First-principles data

| Compound | Theory | Remark | Nearest-neighbor distance of the V atom (to H) in the 0 charge state [Å] | Atomic charge of V by Bader partitioning, total charge 0 [e] | Nearest-neighbor distance of the H atom (to V) in the 0 charge state [Å] | Atomic charge of H by Bader partitioning, total charge 0 [e] | Nearest-neighbor distance of the V atom (to Te) in the -1 charge state [Å] | Atomic charge of V by Bader partitioning, total charge -1 [e] |
|---|---|---|---|---|---|---|---|---|
| complex of Mo-site vanadium and a neighboring hydrogen adatom in freestanding single-layer 2H-MoTe₂ | HSE06 | the same atoms are lower as another defect; such sites, shapes and spins missed their lab check | 1.71 | 1.07 | 1.71 | -0.25 | 2.63 | 1.09 |